clean Cu(100) surface, reaction Ru(tmm)(CO)3 → Ru(tmm)(CO)2* + CO* (Ru(tmm)(CO)3 = tricarbonyl(trimethylenemethane)ruthenium), A = 1.01 nm² per cell by RPBE//r2SCAN+rVV10 (remark: r2SCAN+rVV10 missed its lab check on barriers; a higher saddle may lie on the way; the adsorbed molecule has a nearly broken bond) => activation barrier (from the adsorbed state) 0.77 eV
SiOCH, modeled as methylated amorphous SiO2 with 2.8 Si-CH3 and 1.4 OH per nm², bis(N,N'-diisopropylacetamidinato)manganese adsorbed, A = 1.45 nm² per cell by r2SCAN+rVV10 (remark: not checked against measurements; one patch of a glass that a learned potential made; the slab may have a lower form) => molecular adsorption energy (negative if bound) -1.10 eV
pristine (100) surface of TiN, reaction [C3H7Cl2Si]* + MoCl5 → Cl* + [C3H7Cl2Si]MoCl4* at a full inhibitor layer of trichloro(propyl)silane (bound by Si(nPr)Cl3 → SiC3H7Cl2* + Cl*; 1.7 per nm²), 1.78 nm² surface unit cell, gas-phase pressure of 10 Pa by transition-state theory on r2SCAN+rVV10 (remark: not checked against measurements; from a constrained structure, not a true saddle; in the adsorbed product the ligand only bridges to the surface; no saddle was found; the product can fall back, so it assumes a further step that takes 1 s; with estimated vibrations) => log10 of the net rate per site in s⁻¹, ignoring competing reactions (250 °C) -3.7, log10 of the net rate per site in s⁻¹, ignoring competing reactions (400 °C) -2.9, log10 of the net rate per site in s⁻¹, ignoring competing reactions (550 °C) -2.4
amorphous HfO2 with 6.7 F per nm², tetrakis(dimethylamido)hafnium adsorbed, 1.19 nm² cell by ωB97M-V//r2SCAN+rVV10 (remark: not checked against measurements; one patch of a glass that a learned potential made; the slab has a lower form) => molecular adsorption energy (negative if bound) -3.04 eV
wurtzite CoO(0001) with 5.7 bridging OH per nm² (a model of cobalt's native oxide), tetrakis(dimethylamido)hafnium adsorbed on a full inhibitor layer of ethanol (bound by EtOH + OH* → C2H5O* + H2O; 5.7 per nm²), 1.40 nm² cell by r2SCAN+rVV10 (remark: not checked against measurements) => molecular adsorption energy (negative if bound) -0.66 eV
clean Ru(0001) surface, bis(cyclopentadienyl)ruthenium adsorbed on a full inhibitor layer of ethanol (bound by EtOH → C2H5O* + ½ H2; 5.7 per nm²), A = 1.57 nm² per cell by transition-state theory on rev-vdW-DF2//r2SCAN+rVV10 (remark: not checked against measurements; with estimated vibrations) => Arrhenius activation energy of molecular desorption (250 °C) 0.34 eV, log10 of the rate constant of molecular desorption in s⁻¹ (150 °C) 12.2, log10 of the rate constant of molecular desorption in s⁻¹ (250 °C) 13.0
clean W(110) surface, reaction [C2H6N]* + HfI4 → I* + [C2H6N]HfI3 at a full inhibitor layer of bis(dimethylamino)dimethylsilane (bound by SiMe2(NMe2)2 → SiC4H12N* + C2H6N*; 1.3 per nm²), 1.48 nm² surface unit cell, gas-phase pressure of 10 Pa by transition-state theory on rev-vdW-DF2//r2SCAN+rVV10 (remark: not checked against measurements; an unconfirmed saddle; with estimated vibrations) => log10 of the rate constant of the reaction from the adsorbed state in s⁻¹ (250 °C) 4.8, log10 of the reaction probability per collision (250 °C) -9.2
amorphous Ta2O5 with 4.7 OH per 100 Å² of surface, reaction O-H* + MoCp2H2 → O-MoH2(C5H5)* + CpH (MoCp2H2 = bis(cyclopentadienyl)dihydridomolybdenum), 1.27 nm² surface unit cell, gas-phase pressure of 10 Pa by transition-state theory on rev-vdW-DF2//r2SCAN+rVV10 (remark: this method missed its lab check on sticking probabilities; one patch of a glass that a learned potential made; the slab has a lower form; with estimated vibrations) => log10 of the rate constant of the reaction from the adsorbed state in s⁻¹ (250 °C) -4.4